formula  system  functional  remark  (+1/0) charge transition level above the VBM of Al$_{0.25}$Ga$_{0.75}$N [eV]  (0/-1) charge transition level above the VBM of Al$_{0.25}$Ga$_{0.75}$N [eV]
N3≡Ga• dangling bond near the SiO$_{2}$/Al$_{0.25}$Ga$_{0.75}$N polar-face interfaces  0.5 Å into the Al0.25Ga0.75N from interface 1, the metal face, (0001), of Al0.25Ga0.75N against SiO2  HSE06 hybrid DFT  one site in one model; this method failed its lab check on Si and SiC  3.16  3.67